First-principles data

When surface-bound AlH(CH3)I on aluminum-terminated Al3Ti(110) is calculated with detailed balance with unit sticking on optB88-vdW//rev-vdW-DF2 (remark: the same calculation in rev-vdW-DF2 missed its lab check on binding energies), the log10 of the rate constant for desorption in s⁻¹ at 200 °C is -2.0, the log10 of the rate constant for desorption in s⁻¹ at 300 °C is 1.3 and the log10 of the rate constant for desorption in s⁻¹ at 400 °C is 3.7.
When [Hf(C2H5NO2)(OH)2(H2O)3]²⁺(aq) (distorted pentagonal bipyramidal, singlet, ligand bound by 2 carboxyl O, protonated at amine N; ligand, in any protonation state: glycinate) is calculated with B3LYP-D4/C-PCM with no outer waters, the highest normal-mode frequency (harmonic) is 3910 cm^-1.
When aqueous-phase [Mn(H2PO4)(H2O)5]+ (octahedral, sextet, ligand bound by 1 phosphoryl O, protonated at phosphoryl O ×2; ligand, in any protonation state: phosphate) is calculated with B3LYP-D4/C-PCM with no outer waters, the length of the O–H bond to the most positive H atom is 0.973 angstrom, the zero-point energy is 417.9 kJ/mol and the ligancy of Mn is 6.
When an O atom (bonded to 2 In and 1 Ga; 2.53 Å from the defect) at an O vacancy holding two H (charge +2; as one H on metal and a hydroxyl; the missing O was bonded to 2 Ga and 1 Zn; nearest metals Ga at 1.8 Å, Ga at 1.9 Å, Zn at 2.5 Å, Zn at 3.9 Å and Ga at 3.9 Å) in am-InGaZnO4 is calculated with r²SCAN (remark: not checked against measurements; a learned potential made the glass; without the cell's charged background, about 0.2 eV higher per unit of positive charge; with the core hole its sign may differ), the initial-state chemical shift of the O 1s binding energy from its mean in the defect-free film is -0.22 eV and the initial-state O 1s core-level shift (CLS) from the same atom's binding energy in the pristine structure is -0.03 eV.
When wurtzite GaN with Gd on 50% of the cation sites (stress-free, one quasi-random Ga24Gd24N48 cell, single domain) is calculated with HSE (remark: the same calculation in r2SCAN+rVV10 missed its lab check; uncertain, as one strain is very soft), the 33 component of the piezoelectric strain tensor d is 31.7 pm/V, the 31 component of the piezoelectric strain tensor d is -14.6 pm/V and the 15 component of the piezoelectric strain tensor d is -2.8 pm/V.
When brookite TiO2 alloyed with Si on the Ti sublattice (4 Si per 8 formula units) (one quasi-random structure, cell and atomic positions fully optimized) is calculated with r2SCAN+rVV10 (remark: this method missed its lab check; these methods wrongly put other TiO2 phases below rutile; the brookite cell's phonons weren't tested), the relative energy (rutile = 0) is 13.1 meV per formula unit.
We ran r²SCAN on Gd-substituted polar orthorhombic Hf0.5Zr0.5O2 with Gd on 12.5% of cation sites and 3.12% of the O sites vacant to compensate it (zero pressure, single Hf14Zr14Gd4O62 SQS realization, lowest switching path found with all atoms free to move independently, 32 f.u.) (remark: not checked against measurements) and found that its polarization reversal barrier is 65.4 meV per formula unit.
When slip by 1/2[1-10] on the (111) plane in BAs in F-43m (shuffle plane, n-type with a carrier density of 2×10²⁰ cm⁻³) is calculated with r²SCAN, the Burgers vector magnitude of the slip is 3.383 angstrom.
We ran RPBE on a Ti-for-Si substitution (Ti_Si) in MoSi2 in I4/mmm (remark: not checked against measurements) and found that its defect formation energy relative to the lowest-energy Ti site at the Mo-rich limit where a native defect becomes spontaneous is 0.00 eV, its defect formation energy relative to the lowest-energy Ti site at the Si-rich limit where a native defect becomes spontaneous is 5.19 eV and its ΔE_f relative to the most stable Ti site (midpoint chemical potentials) is 1.18 eV.
When wurtzite AlN with Lu on 8.33% of the cation sites ((0001) film at 0% biaxial strain, one quasi-random Al44Lu4N48 cell, uniform polarization reversal through the layered hexagonal structure) is calculated with r2SCAN+rVV10 (remark: this method missed its lab check; real films switch at far lower fields), the intrinsic coercive field from the maximum slope of the switching path, forward is 35.6 MV/cm and the homogeneous-switching coercive field from the path's steepest slope, backward is 35.6 MV/cm.
When interstitial O in amorphous In-Ga-Zn-O with an In:Ga:Zn atomic ratio of 1:2:1 (at a site where it rests at charge 0 as a peroxide ion, with O bonded to Zn at 2.00 Å, Zn at 2.03 Å, Zn at 2.14 Å, and O bonded to Ga at 2.03 Å) is calculated with HISS (remark: a learned potential made the glass; not checked against measurements, and a related check on crystals missed; a single hole may be bound too weakly; one site in one model), the effective electron–electron correlation energy U is -1.39 eV.
We ran B2GP-PLYP-D3(BJ)//ωB97X-D3(BJ) on dissociative ionization of gaseous NH2OH into H2NO + H⁺ + 2 e⁻ by electron impact (parent molecule: hydroxylamine) (remark: this method's mean absolute error is over its lab check's limit) and found that its minimum energy thermochemically required for the reaction at 0 K is 16.67 eV.